Calculated properties

Ga2Al2BP5 in R3m was studied in GFN1-xTB (tight binding) (remark: without LO-TO splitting), where its top zone-centre optical mode equals 650 1/cm.
ZnN6 in P21/c was studied in rVV10 (remark: without LO-TO splitting), where its top zone-centre optical mode equals 2179 1/cm.